Q: What does r²SCAN give for Al3Zr2C4 (No. 194)?
A: The shear modulus G is 162 GPa and the E is 384 GPa.
Measurements on Al3Zr2C4 (P63mc) find a shear modulus of 152 GPa (ceramic) and a Young's modulus of 362 GPa (ceramic).

Task: estimate the r2SCAN+rVV10 result for Mo10K3O30 (No. 12).
Answer: shear modulus G 40 GPa and E 98 GPa

Q: What does GGA-PBE give for TiF2 (Fm-3m)?
A: The shear modulus G is 49 GPa and the E is 127 GPa.

Task: estimate the r²SCAN result for V2La3N6 (No. 139) (spin-unpolarized).
Answer: shear modulus G 87.6 GPa and E 223 GPa

Task: estimate the r²SCAN result for Bi2EuO4I (No. 123).
Answer: shear modulus G 39 GPa and E 98 GPa

Q: What does r2SCAN+rVV10 give for TlNa2SbTe4 (No. 121)?
A: The shear modulus G is 7.6 GPa and the E is 20.3 GPa.

Task: estimate the r²SCAN result for CoRhGe2 (P21/m) (no spin).
Answer: shear modulus G 66 GPa and E 176 GPa

Q: What does r²SCAN give for Li2PdSi (F-43m)?
A: The shear modulus G is 46 GPa and the E is 117 GPa.

Q: What does r²SCAN give for BeRu (No. 221)?
A: The shear modulus G is 110 GPa and the E is 286 GPa.

Q: What does r2SCAN+rVV10 give for CrSrO2 (No. 123)?
A: The shear modulus G is 88.5 GPa and the E is 215 GPa.

Task: estimate the GGA-PBE result for Li5C3S2 (No. 164).
Answer: shear modulus G 22 GPa and E 55 GPa

Task: estimate the r²SCAN result for PbCoSc (No. 194).
Answer: shear modulus G 43 GPa and E 111 GPa

Task: estimate the r²SCAN result for NiLaAsO6 (No. 149).
Answer: shear modulus G 67 GPa and E 178 GPa

Q: What does r²SCAN give for FeCr3O8H4 (No. 8)?
A: The shear modulus G is 106 GPa and the E is 263 GPa.

Q: What does r²SCAN give for Zr3Mn2 (I4/mmm)?
A: The shear modulus G is 45 GPa and the E is 116 GPa.

Task: estimate the r²SCAN result for InIr2PS3 (Ima2).
Answer: shear modulus G 47 GPa and E 125 GPa

Task: estimate the r²SCAN result for LiNdCd2 (Fm-3m).
Answer: shear modulus G 12.1 GPa and E 33.3 GPa

Task: estimate the r²SCAN result for CoFeRe2B2 (No. 26) (spin-unpolarized).
Answer: shear modulus G 179 GPa and E 464 GPa

Q: What does GGA-PBE give for La6Mg7Ag5 (P-62m)?
A: The shear modulus G is 12 GPa and the E is 34 GPa.

Q: What does r²SCAN give for Be4PtIr3La (No. 129)?
A: The shear modulus G is 56 GPa and the E is 150 GPa.

Q: What does r²SCAN give for TaNi2 (I4/mmm)?
A: The shear modulus G is 86.4 GPa and the E is 231 GPa.

Q: What does GGA-PBE give for Ga4Ir4Y3 (No. 71)?
A: The shear modulus G is 30.1 GPa and the E is 84 GPa.

Q: What does r²SCAN give for TlInZr2Te4 (P-3m1)?
A: The shear modulus G is 20 GPa and the E is 51 GPa.

Q: What does r²SCAN give for hafnium silicon selenide (No. 129)?
A: The shear modulus G is 44.4 GPa and the E is 103 GPa.